Computed values

ordered Sc0.2Al0.4Ga0.4N (R3m) | SevenNet-l3i5 (machine-learned potential) | mean atomic volume 11.9 Å³/atom